DFT results

1. Pd3AuSn (C2/c): r2SCAN+SOC electronic density of states near the Fermi level (within about 0.2 eV) 0.400 states/eV per atom
2. HfIr2In (I4/mmm), (100) face, slab thickness = 6.4 Å: DFT (PBEsol) electronic density of states near the Fermi level (within about 0.2 eV) 0.780 states/eV per atom
3. Sr3In4Al2 (C2/m), (010) face, slab thickness = 4.9 Å: DFT (PBEsol) electronic density of states near the Fermi level (within about 0.2 eV) 0.567 states/eV per atom
4. Ag7Cu3 (P4/mmm), (101) face, slab thickness = 8.5 Å: DFT-LDA electronic density of states near the Fermi level (within about 0.2 eV) 0.323 states/eV per atom
5. ZrAuAl2 (Cmcm), (010) face, slab thickness = 15.3 Å: r2SCAN meta-GGA electronic density of states near the Fermi level (within about 0.2 eV) 0.576 states/eV per atom
6. BaPtZn (P-6m2), (11-20) face, slab thickness = 13.2 Å: DFT (PBEsol) (remark: doubtful) electronic density of states near the Fermi level (within about 0.2 eV) 0.374 states/eV per atom
7. ScHfAg4 (P4/mmm): r2SCAN meta-GGA electronic density of states near the Fermi level (within about 0.2 eV) 0.438 states/eV per atom
8. MoIr3 (P63/mmc): N12 electronic density of states near the Fermi level (within about 0.2 eV) 0.632 states/eV per atom
9. Sc4WRu5 (P4/mmm), (110) face, slab thickness = 8.9 Å: DFT (PBEsol) electronic density of states near the Fermi level (within about 0.2 eV) 0.841 states/eV per atom
10. Ti6NO2 (P-31m), (11-20) face, slab thickness = 7.7 Å: r2SCAN meta-GGA electronic density of states near the Fermi level (within about 0.2 eV) 1.224 states/eV per atom
11. TaNbMoMn (P4mm), (110) surface, 13.2 Å film: DFT (PBEsol) electronic density of states near the Fermi level (within about 0.2 eV) 0.864 states/eV per atom
12. V3Ir (Fm-3m), (110) surface, 8.4 Å film: optB88-vdW electronic density of states near the Fermi level (within about 0.2 eV) 0.919 states/eV per atom